reaction Ru(Me-amd)2(CO)2* → Ru(Me-amd)(CO)2* + Me-amd* on Ru(0001) precovered with 5.0 H per nm², 1.59 nm² cell, Me-amd: N,N'-dimethylacetamidinate / harmonic transition-state theory on rev-vdW-DF2 (remark: this method missed its lab check on clean surfaces' barriers; the search may have missed a lower arrangement of the layer; DFT didn't follow the whole path; may be too fast, as any rise to the separated fragments isn't counted) / log10 of the forward rate constant in s⁻¹ at 200 °C 11.5 / log10 of the forward rate constant in s⁻¹ at 300 °C 11.9 / log10 of the forward rate constant in s⁻¹ at 400 °C 12.2 / log10 of the reactive uptake coefficient at 300 °C, excluding site blocking by the layer 0.0